| Crystal | Space group | System | Theory | Computed direct band gap [eV] | lab value |
|---|---|---|---|---|---|
| rhombohedral NaLuPo₂ | R3̄m | +0.8% uniaxial strain parallel to [112̄0] | DD-PBE0 | 1.970 | - |
| monoclinic In₃GaSe₃S | Cm | at 6 gigapascals | r2SCAN0 | 2.275 | - |
| zincblende AlAs | - | at 6 gigapascals | PBE0@PBE | 4.080 | AlAs (F-43m) at ambient pressure: smallest direct gap 3.13 eV (Γ point) |
| rhombohedral ZnB₂GeO₆ | R3̄ | - | AM05 | 3.917 | - |